Calculated properties

[HSE] 4H-SiC, Co_Si center, 4H crystal, hexagonal (h) silicon lattice site, Q = -2, electron spin 3/2, roughly C3v defect geometry: total spin population on the C atoms = 0.32 electrons, total spin population on the Co atoms = 2.50 electrons, total spin population on the Si atoms = 0.18 electrons